First-principles data

Task: estimate the rev-vdW-DF2//r²SCAN+rVV10 result for the reaction O-[C3H9Si]* + MoCl5 → O-MoCl4* + [C3H9Si]Cl at a full inhibitor layer of (dimethylamino)trimethylsilane (bound by SiMe3(NMe2) + H* → SiC3H9* + C2H7N; 3.4 per nm²), less one molecule per cell, on amorphous TiO2 with 4.1×10¹⁴ OH/cm² (1.46 nm² of surface per supercell) (remark: not checked against measurements; one patch of a glass that a learned potential made; the separated products may be too high).
Answer: ΔE_rxn (separated reactants → separated products) -1.04 eV

Q: What does r2SCAN meta-GGA give for an In atom (neighbours O at 2.06, 2.07, 2.16, 2.22 and 2.25 Å; nearest metal In at 3.15 Å; 4.41 Å from the defect) at an O vacancy (charge +1; the missing O was bonded to 1 In, 1 Ga and 1 Zn; nearest metals Ga at 1.7 Å, Zn at 2.1 Å, In at 2.2 Å, Zn at 2.8 Å and Zn at 3.0 Å) in InGaZnO4 in the amorphous state (remark: a learned potential made the glass; this form is never the stable one in HSE06)?
A: The s contribution to the local spin moment in the PAW sphere is 0.002 electrons, the on-site p spin magnetisation within the PAW radius is 0.001 electrons and the d-orbital spin population in the atom's PAW sphere is 0.001 electrons.